Simulation summary

| compound | system | functional | remark | result |
|---|---|---|---|---|
| the reaction cyclo[CCH2CH2CHCHCH2CHCH]* → cyclo[CCH2CH2CHCCH2CHCH]* + H* on Rh(100) | - | harmonic transition-state theory on optB88-vdW//rev-vdW-DF2 | the same calculation in rev-vdW-DF2 missed its lab check on barriers | log10 of the forward rate constant in s⁻¹ (200 °C) 10.6; log10 of the forward rate constant in s⁻¹ (300 °C) 11.0; log10 of the forward rate constant in s⁻¹ (400 °C) 11.4; log10 of the backward rate constant in s⁻¹ (300 °C, per site at unit coverages) 8.1 |
| elementary step SiH(CH₃)₃* → Si(CH₃)₃* + H* on F-covered Mo(110) with 10.7 preadsorbed F atoms per nm² | simulation cell of 1.12 nm² in the surface plane | harmonic transition-state theory on rev-vdW-DF2 | this method missed its lab check on clean surfaces' barriers; the layer rearranges into a higher form than its reference, and a lower one may exist; the layer has a lower arrangement that the search missed; may be too fast, as any rise to the separated fragments isn't counted | log10 of the forward rate constant in s⁻¹ (200 °C) 10.3; log10 of the forward rate constant in s⁻¹ (300 °C) 10.6; log10 of the forward rate constant in s⁻¹ (400 °C) 10.8 |